Task: estimate the hybrid DFT (HSE06) result for C2 Cr3 Mo1 Nb1 (Cm) (-1% [001] uniaxial strain).
Answer: volume 10 Å³ per atom